Computed values

| formula | space group | case | method | remark | result |
|---|---|---|---|---|---|
| perovskite SrTiO₃/SrHfO₃ (110) superlattice | - | alternating 2 and 2 cation planes, zero stress, space group Pc | HSE06 on r2SCAN+rVV10 geometries | not checked against measurements | calculated band gap 4.27 eV |
| zinc-blende gallium monophosphide | F-43m, No. 216 | tellurium–silicon complex (Te_P–Si_Ga), ground-state configuration in each charge state | DD-r2SCAN | the pair may not be bound; not checked against measurements | (2+/0) defect level above the top of the valence band 1.51 eV; pressure coefficient of ε(+2/0) − EV -7 meV/GPa; d[EC − ε(+2/0)]/dP -11 meV/GPa |
| the transition state of the gas-phase ligand exchange Sb(N(CH3)2)3 + Al(CH3)3 → Sb(N(CH3)2)2(CH3) + Al(N(CH3)2)(CH3)2 | - | singlet path | ωB97X-D3(BJ) | - | r_Sb–N (breaking bond) 2.33 Å; bond order (Mayer) of the Sb–N bond undergoing cleavage 0.44; r_Al–C (breaking bond) 2.08 Å; bond order (Mayer) of the Al–C bond undergoing cleavage 0.74; Sb···C separation in the nascent bond 2.69 Å; BO_Mayer(Sb–C) of the forming bond 0.35 |
| surface step Pt(CH₃)₂(CO)₂* + H* → Pt(CH₃)(CO)₂* + CH₄* on the (111) face of platinum | - | - | rev-vdW-DF2 | this method puts whole depositions too far uphill; a ligand is bound by another atom than usual | ΔE of reaction with adsorbates at infinite separation -0.14 eV |
| wurtzite aluminium nitride | P6₃mc, No. 186 | scandium–beryllium complex (Sc_Al–Be_Al), charge +1, spin 1, about C1 symmetry, nucleus: Sc with 4 N at 2.02 to 2.14 Å, part of the defect, 3.77 Å from the atom with the most spin | PBEsol on HSE06 geometries | not checked against measurements; not a gapped ground state in this method | CQ(⁴⁵Sc) -12.0 MHz |
| amorphous indium zinc oxide with an atomic In:Zn ratio of 2:1 | - | O atom (bonded to 3 In and 1 Zn; 2.90 Å from the defect) at an O vacancy (charge 0; the missing O was bonded to 3 In; nearest metals In at 1.7 Å, In at 2.1 Å, In at 3.4 Å, In at 3.6 Å and In at 3.8 Å) | r2SCAN | such values missed their lab check; a learned potential made the glass; it may ionize in a larger cell | ¹⁷O C_Q 2.99 MHz; asymmetry parameter of the nuclear quadrupole interaction 0.42 |
| monoclinic hafnium(IV) oxide | - | sulfur–carbon complex (S_O–C_O), charge +1, spin 1/2, on the O site with 3 Hf at a mean 2.08 Å and the O site with 3 Hf at a mean 2.08 Å, about C1 symmetry, nucleus: O with 3 Hf at 2.04 to 2.14 Å, 2.77 Å from the atom with the most spin | HSE06 | - | integrated p spin density inside the atomic PAW sphere 0.014 electrons |
| CCCH₂CH₂C(O)O on Ir(100) | - | - | r2SCAN+rVV10//rev-vdW-DF2 | the same calculation in rev-vdW-DF2 missed its lab check | formation energy (gas-phase references: CH₄, H₂O, H₂) 4.85 eV |
| a-In–Ga–Zn–O with cation ratio In:Ga:Zn = 1:4:1 | - | Ga atom (neighbours O at 1.84, 1.87 and 1.93 Å; H at 1.58 Å; nearest metal In at 3.05 Å; 1.58 Å from the defect) at an O vacancy holding one H (charge +1; as H on metal; the missing O was bonded to 1 In, 2 Ga and 1 Zn; nearest metals Ga at 1.8 Å, In at 2.3 Å, Ga at 2.8 Å, Zn at 2.9 Å and Zn at 3.2 Å) | HSE06 on r2SCAN geometries | such values missed their lab check; a learned potential made the glass | ⁷¹Ga C_Q -17.7 MHz; asymmetry parameter of the nuclear quadrupole interaction 0.89 |
| am-Ga₂O₃ | - | O atom (bonded to 2 Ga; to 3 Ga without the defect; 3.12 Å from the defect) at an O vacancy holding one H (charge +1; as H on metal; the missing O was bonded to 3 Ga; nearest metals Ga at 1.9 Å, Ga at 2.2 Å, Ga at 2.2 Å, Ga at 3.2 Å and Ga at 3.4 Å) | r2SCAN | such values missed their lab check; a learned potential made the glass | ¹⁷O C_Q -4.82 MHz; asymmetry parameter of the nuclear quadrupole interaction 0.83 |
| SnCo | P6/mmm, No. 191 | CoSn structure, sheared on the (0001) plane in the [-12-10] direction, all other stresses zero | r2SCAN | run without spin, though a magnetic state lies lower at the highest stress | strain along the plane normal under 1.4% shear 0.0 %; strain along the plane normal under 3.5% shear 0.1 %; strain along the plane normal under 7% shear 0.4 %; strain along the plane normal under 10.5% shear 0.8 %; strain along the plane normal under 14% shear 1.5 %; strain along the plane normal under 17.5% shear 2.3 % |
| amorphous indium gallium oxide with an atomic In:Ga ratio of 1:2 | - | In atom (bonded to 5 O at 2.05 to 2.31 Å), quenched, defect-free, sample ID 8 | r2SCAN with semicore states | such values missed their lab check, which had only other elements; a learned potential made the glass; the sign means little, as η is near 1 | quadrupole coupling constant C_Q of ¹¹⁵In 133 MHz |
| splitting of an adsorbed C₂H₆ molecule into 2 CH₃ adspecies on W(110) | - | - | harmonic transition-state theory on rev-vdW-DF2 | this method missed its lab check on barriers; only an estimate, as no saddle converged | log10(k1/s⁻¹), forward step, T = 200 °C 0.5; log10(k1/s⁻¹), forward step, T = 300 °C 2.7; log10(k1/s⁻¹), forward step, T = 400 °C 4.3; log10 of the reverse rate constant in s⁻¹ at 300 °C, per site at unit coverages -5.1; common logarithm of the reaction probability per molecule striking the surface from the gas at 300 °C -9.4 |
| reaction Mo(CH2CHCH2)Cp(CO)2* + O* → Mo(CH2CHCH2)(CO)2* + cyclo[CH(O)CHCHCHCH]* on Mo(110) precovered with 9.1 O per nm² | - | periodic surface cell of 1.75 square nanometres | optB88-vdW//rev-vdW-DF2 | the same calculation in rev-vdW-DF2 missed its lab check on clean surfaces' barriers; the layer rearranges into a higher form than its reference, and a lower one may exist; the barrier may be too low, as DFT didn't follow the whole path; only an estimate, as no saddle converged | E_act vs. separately adsorbed reactants 3.34 eV |
| a-In–Ga–Zn–O with cation ratio In:Ga:Zn = 5:1:6 | - | O atom (bonded to 4 Zn at 1.95 to 2.07 Å), quenched, defect-free, sample ID 5 | r2SCAN with semicore states | such values missed their lab check; a learned potential made the glass | ¹⁷O C_Q 2.04 MHz |
| dissociation of adsorbed C₂H₄ into CH₂CH* and H* on Al-terminated NiAl(100) | - | - | optB88-vdW//rev-vdW-DF2 | not checked against measurements | ΔE of reaction with adsorbates at infinite separation 0.10 eV |
| Cp2Mg/Pd(111), bare surface | - | coverage 0.95 per nm², reacted: split into MgC5H5 (on Pd) and C5H5 (on Pd), 5 Mg-C bonds opened | vdW-DF2 | the same calculation in r2SCAN+rVV10 missed its lab check | ΔE_ads, reactive, from the gas phase (exothermic < 0) -2.07 eV |
| reaction Ru(hfac)2(CO)2(g) + 7/2 O2(g) → Ru(s) + 5 CF2O(g) + CO2(g) + 6 CO(g) + 2 HF(g) | - | hfac: hexafluoroacetylacetonate | ωB97M(2) with measured sublimation enthalpies | the same calculation in ωB97M-V missed its lab check | ΔrH(298 K) -10.64 eV |
| amorphous In-Zn oxide (In:Zn = 1:5) | - | O atom (bonded to 1 In and 3 Zn; 3.00 Å from the defect) at an O vacancy (charge +2; the missing O was bonded to 4 Zn; nearest metals Zn at 1.9 Å, Zn at 2.2 Å, Zn at 2.5 Å, Zn at 2.5 Å and Zn at 3.3 Å) | r2SCAN | not checked against measurements; a learned potential made the glass; without the cell's charged background, about 0.2 eV higher per unit of positive charge; with the core hole its sign may differ | O 1s binding energy shift in the initial-state approximation, relative to the O mean in the pristine film 0.01 eV; O 1s binding energy shift in the initial-state approximation, relative to the same atom without the defect 0.15 eV |
| amorphous indium gallium oxide with an atomic In:Ga ratio of 2:1 | - | O atom (bonded to 3 In and 1 Ga; 3.92 Å from the defect) at interstitial H (charge +1; as a hydroxyl; nearest metals In at 2.6 Å, In at 2.8 Å, In at 2.8 Å, Ga at 3.3 Å and In at 3.6 Å) | LAK on r2SCAN geometries | such values missed their lab check; a learned potential made the glass | ¹⁷O C_Q -3.58 MHz |
| an extra Mg atom in amorphous Ni60Nb40 | - | relaxed from the largest voids, mean over sites | RPBE on r2SCAN geometries | the same calculation in r2SCAN missed its lab check; a learned potential made the glass; other atoms move most in some hops; single hops understate the barrier to diffusion | activation energy of the lowest-barrier elementary jump 1.52 eV |
| rutile cell of 16 TiO₂ formula units in which 2 Sc and 1 Mo occupy Ti sites | - | lowest-energy ordering among those sampled, stress-free cell, SG Fmm2 | r2SCAN+rVV10 | not checked against measurements; the rutile cell can't hold a distortion that may lower it; functionals give different space groups | effective co-ordination number of scandium 6; Δr_max(Sc) from the ideal site 0.04 Å; ⟨Mo–X⟩ bond length 1.889 Å; length of the shortest bond to any molybdenum atom 1.845 Å; effective co-ordination number of molybdenum 5.6; Δr_max(Mo) from the ideal site 0.12 Å |
| h-boron nitride | P6₃/mmc, No. 194 | vacancy–silicon complex (V_N–Si_B), at the measured lattice, charge +2, atom: N with 2 B at 1.43 to 1.46 Å and 1 Si at 1.70 Å, 1.7 Å from the defect | HSE06 ΔSCF on r2SCAN geometries | such values missed their lab check | ΔEB(N 1s) relative to the perfect crystal 1.68 eV |
| TS2 of aqueous OH⁻ etching of the Si-C bond in Si(OH)₃-CH₃, a low-k organosilicate glass cluster | - | 4 further explicit waters, etchant at 1 mol/L, associative path; at this point: Si-C breaks and H transfer | B3LYP-D4/C-PCM | - | Si–C_LG distance (LG: leaving group) 2.761 Å; magnitude of the imaginary frequency ν‡ 327 1/cm |